CaBa3 (Fm-3m, #225), V_{Ca}^{0} defect, Ba-rich environment, 32 atoms per supercell / PET-OMat-S (machine-learned potential) / formation energy: 0.87 eV
MgCdSe2 (Cm), (010) surface, 6.4 Å film / HISS+SOC / electron affinity: 3.41 eV
RuFeTe4 (P2/m), I substituting for Te (3-fold site), 1 in 16 / r²SCAN+rVV10 (remark: doubtful: the run may have ended in a false, metastable or unconverged electronic or spin state) / substitution energy: 1.14 eV
MoHfAs (10-10) (P-62m, #189), film thickness 6.1 Å / r²SCAN+SOC (remark: doubtful: it includes the strain energy of another functional's geometry) / surface energy: 2.10 J/m2